Computed values

According to r2SCAN+rVV10, Co(CO)3(NO) adsorbed on a full inhibitor layer of butanethiol (bound by BuSH → C4H9S* + ½ H2; 6.1 per nm²), less one molecule per cell, on bare Cu(111) slab (1.48 nm² cell) has a closest O···H contact, O of the molecule to H of an inhibitor of 2.65 Å, a z-position of the precursor Co relative to the top heavy atom of the undisturbed layer of 1.5 Å and an adsorbate net charge from Bader analysis of -0.09 e.
According to transition-state theory on ωB97M-V//r2SCAN+rVV10, Mo(CO)6 adsorbed on (001)-oriented monoclinic HfO2 with an aminated surface of 3.8 NH2 bridges and 3.8 OH bridges per nm² (1.06 nm² cell) (remark: not checked against measurements; the slab has a lower form) has a kB T² d ln k_des/dT for molecular desorption at 250 °C of 0.59 eV, a log10 of the first-order rate constant for molecular desorption in s⁻¹ at 150 °C of 9.8, a log10 of the first-order rate constant for molecular desorption in s⁻¹ at 250 °C of 11.2, a log10 of the first-order rate constant for molecular desorption in s⁻¹ at 350 °C of 12.1 and a log10 of the first-order rate constant for molecular desorption in s⁻¹ at 450 °C of 12.7.
According to r2SCAN+rVV10, the reaction Hf(OiPr)4 → C12H27HfO4* + H* (by C-H scission; Hf(OiPr)4 = tetraisopropoxohafnium) at a full inhibitor layer of aniline (bound by aniline → C6H6N* + ½ H2; 2.7 per nm²) on bare W(110) slab (1.48 nm² cell) (remark: not checked against measurements) has an ETS − E(separated reactants) of -0.02 eV, a barrier height measured from the adsorbed state of 1.36 eV, a ΔETS, inhibited minus uninhibited surface, each at its best site of 3.34 eV and an energy of the adsorbed products relative to the separated reactants of -1.02 eV.
According to transition-state theory on r2SCAN+rVV10, the reaction Ru(tmm)(CO)3 → Ru(tmm)(CO)2* + CO* (Ru(tmm)(CO)3 = tricarbonyl(trimethylenemethane)ruthenium) at a full inhibitor layer of dichlorodimethylsilane (bound by SiMe2Cl2 → SiC2H6Cl* + Cl*; 1.7 per nm²) on clean TiN(100) (1.78 nm² cell, gas at 10 Pa) (remark: not checked against measurements; a higher saddle may lie on the way; its electronic state is in doubt; no saddle was found; the product can fall back, so it assumes a further step that takes 1 s; the products lie above the transition state; with estimated vibrations) has a log10 of net reaction events per site per second at 150 °C, disregarding competing reactions of -11.8, a log10 of net reaction events per site per second at 250 °C, disregarding competing reactions of -12.1 and a log10 of net reaction events per site per second at 350 °C, disregarding competing reactions of -12.3.
At the transition-state theory on rev-vdW-DF2//r2SCAN+rVV10 level, bis(ethylcyclopentadienyl)ruthenium adsorbed on a full inhibitor layer of (dimethylamino)dimethyl(octyl)silane (bound by SiMe2(nOct)(NMe2) + H* → SiC10H23* + C2H7N; 2.8 per nm²), less one molecule per cell, on amorphous SiO2 with 4.1×10¹⁴ OH/cm² (1.45 nm² cell, gas at 10 Pa) (remark: not checked against measurements; a better pose may have been missed; one patch of a glass that a learned potential made; the reference layer relaxed to a lower form; the slab has a lower form; with estimated vibrations) shows a log10 of the equilibrium site occupancy (fraction of sites) by the intact molecule at 250 °C, neglecting reactions of -7.3.
At the transition-state theory on rev-vdW-DF2//r2SCAN+rVV10 level, the reaction RuO4 → RuO3* + O* at a full inhibitor layer of 1-hexyne (bound by BuCCH → C6H9* + ½ H2; 6.3 per nm²), less one molecule per cell, on bare Ru(0001) (1.57 nm² cell, gas at 10 Pa) (remark: not checked against measurements; a structure isn't fully relaxed; from a constrained structure, not a true saddle; the adsorbed precursor is ionized, so this holds only at about one per cell; the inhibitors move aside, over an unknown barrier; the top may be a constrained point on the way into the layer; with estimated vibrations) shows a log10 of the surface reaction rate constant relative to the adsorbed state, k in s⁻¹, T = 250 °C of 7.4.